tetragonal BaHgSbP (P4/nmm, no. 129)
functional: r²SCAN+rVV10
volume: 28.1 Å³ per atom

monoclinic IBr₂Cl (P2₁/m, no. 11)
functional: r²SCAN+rVV10
calculated band gap: 1.51 eV

Sc2ReTc3 (P63/mmc)
functional: DFT-PBEsol
logarithmic mean energy of the phonons that couple: 16.2 meV
London penetration depth without defects: 64 nm
coherence length without defects: 16 nm
spread of the superconducting gap over the Fermi surface: 52 %
product of λ and the phonons' mean square energy: 386 meV²

orthorhombic K₂InSb₂ (Pnma, no. 62), temperature: 300
functional: r²SCAN+rVV10
lattice thermal conductivity along c at 300 K by the Boltzmann equation in r2SCAN: 0.30 W/(m K)

monoclinic NaSH·H₂O (Cc, no. 9)
functional: DFT (r2SCAN)
density: 1.39 g/cm³
energy above competing phases: -2 meV/atom
cohesive energy: 3.24 eV/atom

cubic YRu (Pm3̄m, no. 221)
functional: DFT-PBEsol
logarithmic mean energy of the phonons that couple: 13.9 meV
product of λ and the phonons' mean square energy: 63 meV²

cubic CaAuIn (F4̄3m, no. 216), wavelength: 633, thickness: 10
functional: DFT-PBE
chroma C*: 13
share of sunlight that a flat surface absorbs: 38 %
share of daylight that a film 10 nm thick passes: 44 %
width of the hyperbolic range of photon energy: 0.00 eV

trigonal Mg₅In (P3̄m1, no. 164)
functional: DFT (r2SCAN)
volume: 23.0 Å³ per atom

orthorhombic RbAuC₄ (Pmma, no. 51)
functional: r²SCAN+rVV10
formation energy: -0.08 eV per atom

LiNi2Al4 (R-3m)
functional: DFT (r2SCAN)
phonon-limited resistivity at 300 K along the best direction in r2SCAN: 5.59 μΩ cm

cubic Si₃N₄, gap: HSE06, wavelength: 589, thickness: 500
functional: r²SCAN with independent particles and HSE06's gap, at long wavelengths
long-wave refractive index by independent particles: 2.16
long-wave birefringence by independent particles: 0.000
measured: Si3N4 (amorphous): refractive index 2.05

tetragonal CoBe₂Si (I4/mmm, no. 139)
functional: DFT-PBEsol
calculated band gap: 0.00 eV

CaSiN2 (Pca21)
functional: hybrid DFT (HSE06)
calculated band gap: 5.16 eV
measured: CaSiN2 (orthorhombic, Pbca): optical gap 4.16 eV (approximate value, diffuse reflection spectrum)

monoclinic Si₁₅N₁₉ (C2/m, no. 12)
functional: DFT (r2SCAN)
calculated least direct gap: 3.55 eV

KC2O3F3 (P1)
functional: hybrid DFT (HSE06)
calculated band gap: 7.55 eV

Ba2NiIrBr (P-6m2)
functional: r²SCAN+rVV10
formation energy: -0.93 eV per atom